GGA-PBEsol run on MoAg [Cmmm] finished: longest Ag bond length in the first coordination shell = 3.350 angstrom
GGA-PBEsol run on Ag5AuIn2 [C222], -1.6% uniaxial strain along [010] finished: longest Ag bond length in the first coordination shell = 2.936 angstrom, average lateral strain = 0.683 %
GGA-PBE run on IrAgCdSn [P21], +0.8% biaxial strain in the (100) plane finished: longest Ag bond length in the first coordination shell = 3.419 angstrom, out-of-plane strain ε⊥ for the (100) orientation = -0.592 %